[r²SCAN+rVV10] Li2In4GaAlSb4Te4 (001) (P-42m): valence band maximum below the vacuum level = 4.34 eV
[r²SCAN+rVV10] Cs3CaH5 (110) (Immm): valence band maximum below the vacuum level = 3.35 eV
[r²SCAN] CdIn3GeN5 (101) (P2_1): valence band maximum below the vacuum level = 5.26 eV
[r²SCAN] LiBaCuSiTe4 (100) (I-4): valence band maximum below the vacuum level = 4.84 eV
[r²SCAN+rVV10] LiSr3AlSb2Se2 (10-3) (P2_1/c): valence band maximum below the vacuum level = 3.66 eV
[r²SCAN+rVV10] Mg5Al2Te8 (100) (I-4m2): valence band maximum below the vacuum level = 5.67 eV
[r²SCAN+rVV10] Al6As4S3 (Cmc21), (110) surface: valence band maximum below the vacuum level = 6.11 eV
[r²SCAN] Se2S (100) (C2): valence band maximum below the vacuum level = 5.50 eV
[r²SCAN] MgSc4(SH)2S6 (110) (Imm2): valence band maximum below the vacuum level = 6.09 eV
[r²SCAN+D4] rhombohedral Sb2Te3 (0001): valence band maximum below the vacuum level = 5.12 eV
[r²SCAN+rVV10] ordered Cd0.5Zn0.5Te (11-20) (R3m): valence band maximum below the vacuum level = 5.45 eV
[r²SCAN+rVV10] Na5Mg10In4GaTe20 (Pmn21), (010) surface: valence band maximum below the vacuum level = 5.47 eV
[r²SCAN] BaSr2Sn2O7 (001) (P4_2/mnm): valence band maximum below the vacuum level = 4.62 eV
[r²SCAN] MnTa2O6 (110) (P4_2/mnm): valence band maximum below the vacuum level = 5.94 eV
[r²SCAN] Na7O3(OH) (R3m), (11-20) face: valence band maximum below the vacuum level = 3.01 eV
[r²SCAN+U+rVV10] (VO)2(SO4)2·H2O (001) (P-1): valence band maximum below the vacuum level = 6.86 eV
[r²SCAN] LiCu3AlSbO6 (C2), (100) surface: valence band maximum below the vacuum level = 4.90 eV
[r²SCAN] SbO2F (100) (P2_1/c): valence band maximum below the vacuum level = 9.83 eV
[r²SCAN+rVV10] CsHfReN4 (0001) (R-3m): valence band maximum below the vacuum level = 3.55 eV
[r²SCAN+rVV10] Li2GdSiN3 (11-1) (C2/m): valence band maximum below the vacuum level = 2.22 eV
[r²SCAN] PbPtCl4 (010) (Cmc2_1): valence band maximum below the vacuum level = 6.62 eV
[r²SCAN] Na8SrZnW2N8 (C2), (001) surface: valence band maximum below the vacuum level = 1.83 eV
[r²SCAN+rVV10] SrPb2S3 (130) (Immm): valence band maximum below the vacuum level = 4.51 eV
[r²SCAN] LiRhSi2O6 (110) (C2/c): valence band maximum below the vacuum level = 7.37 eV
[r²SCAN+rVV10] LiPd2ScTe2 (100) (I-42d): valence band maximum below the vacuum level = 4.02 eV
[r²SCAN+rVV10] SiAs4Se8 (100) (F-43m): valence band maximum below the vacuum level = 5.20 eV
[r²SCAN] SrZrSe3 (101) (Pnma): valence band maximum below the vacuum level = 5.34 eV
[r²SCAN] LiCuSi2B12 (Pc), (010) surface: valence band maximum below the vacuum level = 5.03 eV
[r²SCAN] Ge2SiN4 (101) (P2_1/m): valence band maximum below the vacuum level = 5.47 eV
[r²SCAN+rVV10] (CO2)(SO2F2) (Cmm2), (010) face: valence band maximum below the vacuum level = 8.53 eV
[r²SCAN] chrysoberyl (BeAl2O4), (121) face: valence band maximum below the vacuum level = 7.19 eV
[r²SCAN+D4] hexagonal Ge2Sb2Te5 (0001): valence band maximum below the vacuum level = 5.13 eV